According to DFT (r2SCAN), Y4Ir3Cu (P4/mmm) has a lightness (L*) of 72, a redness (a*) of 9, a yellowness (b*) of 7 and a CIELAB chroma C* of 11.
According to DFT (r2SCAN), Y₆SbS₄ (Cmcm, no. 63) has a lightness (L*) of 73, a redness (a*) of -1, a yellowness (b*) of 19 and a CIELAB chroma C* of 19.
At the DFT (r2SCAN) level, RuCo₃Mn₄ (Pmmm, no. 47) shows a lightness (L*) of 76, a redness (a*) of -2, a yellowness (b*) of -7 and a CIELAB chroma C* of 7.
According to DFT (r2SCAN), PtMnSb (F4̄3m, no. 216) has a lightness (L*) of 64, a redness (a*) of -5, a yellowness (b*) of -8 and a CIELAB chroma C* of 10.
According to DFT (r2SCAN), SnGa₃Pd₄Ba₂ (P4̄m2, no. 115) has a lightness (L*) of 86, a redness (a*) of -5, a yellowness (b*) of 17 and a CIELAB chroma C* of 18.
According to DFT (r2SCAN), Rh₃Mg₂Sc (P3̄m1, no. 164) has a lightness (L*) of 78, a redness (a*) of 0.00, a yellowness (b*) of 4 and a CIELAB chroma C* of 4.
At the DFT (r2SCAN) level, Al₂W₅V (P4̄m2, no. 115) shows a lightness (L*) of 80, a redness (a*) of -1, a yellowness (b*) of 1 and a CIELAB chroma C* of 1.
According to DFT (r2SCAN), Zn₂AuCu₅ (Pbam, no. 55) has a lightness (L*) of 87, a redness (a*) of 3, a yellowness (b*) of 18 and a CIELAB chroma C* of 19.
According to DFT (r2SCAN), AgPt₂Y (I4/mmm, no. 139) has a lightness (L*) of 81, a redness (a*) of -1, a yellowness (b*) of 4 and a CIELAB chroma C* of 4.
At the DFT (r2SCAN) level, Pd7InTe2 (I4/mmm) shows a lightness (L*) of 82, a redness (a*) of 2, a yellowness (b*) of 7 and a CIELAB chroma C* of 7.
At the DFT (r2SCAN) level, In₅ScSr₄ (P4/mmm, no. 123) shows a lightness (L*) of 80, a redness (a*) of 2, a yellowness (b*) of 3 and a CIELAB chroma C* of 3.
According to DFT (r2SCAN), Mg8Au3Bi2 (Cmmm) has a lightness (L*) of 77, a redness (a*) of 5, a yellowness (b*) of -2 and a CIELAB chroma C* of 5.
According to DFT (r2SCAN), Au₃Ni₂La (Imm2, no. 44) has a lightness (L*) of 78, a redness (a*) of 0.00, a yellowness (b*) of 8 and a CIELAB chroma C* of 8.
At the DFT (r2SCAN) level, CsCl-type lead(II) sulfide shows a lightness (L*) of 72, a redness (a*) of 0.00, a yellowness (b*) of -7 and a CIELAB chroma C* of 7.
According to DFT (r2SCAN), HfSiAs (P4/nmm, no. 129) has a lightness (L*) of 72, a redness (a*) of -2, a yellowness (b*) of -6 and a CIELAB chroma C* of 7.
According to DFT (r2SCAN), Al₃Au₂CuZr₃ (P6̄2m, no. 189) has a lightness (L*) of 79, a redness (a*) of 4, a yellowness (b*) of -1 and a CIELAB chroma C* of 4.
At the DFT (r2SCAN) level, Au₃Ca₄Si (Pmm2, no. 25) shows a lightness (L*) of 76, a redness (a*) of 1, a yellowness (b*) of 13 and a CIELAB chroma C* of 13.
At the DFT (r2SCAN) level, Pd₆GeSb (P4/mmm, no. 123) shows a lightness (L*) of 85, a redness (a*) of 0.00, a yellowness (b*) of 2 and a CIELAB chroma C* of 2.
At the DFT (r2SCAN) level, Ni₉Nb₂Mg (P4/mmm, no. 123) shows a lightness (L*) of 84, a redness (a*) of 1, a yellowness (b*) of -1 and a CIELAB chroma C* of 1.
According to DFT (r2SCAN), ScZr5N6 (C2/m) has a lightness (L*) of 96, a redness (a*) of -6, a yellowness (b*) of 17 and a CIELAB chroma C* of 18.
According to DFT (r2SCAN), Sc₅Se₂ (C2/c, no. 15) has a lightness (L*) of 72, a redness (a*) of -1, a yellowness (b*) of 9 and a CIELAB chroma C* of 9.
According to DFT (r2SCAN), Ga₂YBa (P4/mmm, no. 123) has a lightness (L*) of 81, a redness (a*) of -1, a yellowness (b*) of 5 and a CIELAB chroma C* of 5.
At the DFT (r2SCAN) level, Ga₅Zn₈Ag (I4̄, no. 82) shows a lightness (L*) of 91, a redness (a*) of 0.00, a yellowness (b*) of 0.00 and a CIELAB chroma C* of 0.00.
According to DFT (r2SCAN), Ag₄RhLa₅ (P4/mmm, no. 123) has a lightness (L*) of 76, a redness (a*) of -6, a yellowness (b*) of 4 and a CIELAB chroma C* of 7.
According to DFT (r2SCAN), ZnCaGe (P6₃/mmc, no. 194) has a lightness (L*) of 77, a redness (a*) of -7, a yellowness (b*) of 8 and a CIELAB chroma C* of 11.
According to DFT (r2SCAN), Be₉NbTa₂ (R3̄m, no. 166) has a lightness (L*) of 76, a redness (a*) of 2, a yellowness (b*) of 2 and a CIELAB chroma C* of 3.
According to DFT (r2SCAN), Cu₈Ni₄La (I4/mmm, no. 139) has a lightness (L*) of 79, a redness (a*) of 0.00, a yellowness (b*) of 1 and a CIELAB chroma C* of 1.
At the DFT (r2SCAN) level, Rh4Ir2Pd (R-3m) shows a lightness (L*) of 92, a redness (a*) of -1, a yellowness (b*) of 3 and a CIELAB chroma C* of 3.
At the DFT (r2SCAN) level, AuCu₅ (P4/mmm, no. 123) shows a lightness (L*) of 85, a redness (a*) of 1, a yellowness (b*) of 6 and a CIELAB chroma C* of 6.
According to DFT (r2SCAN), Zr₆P₂O (C2/m, no. 12) has a lightness (L*) of 78, a redness (a*) of -1, a yellowness (b*) of 1 and a CIELAB chroma C* of 1.
According to DFT (r2SCAN), Sn₈AgSr₂ (P4/mmm, no. 123) has a lightness (L*) of 91, a redness (a*) of 0.00, a yellowness (b*) of 4 and a CIELAB chroma C* of 4.
According to DFT (r2SCAN), TaBaS₃ (Pm3̄m, no. 221) has a lightness (L*) of 54, a redness (a*) of 0.00, a yellowness (b*) of -20 and a CIELAB chroma C* of 20.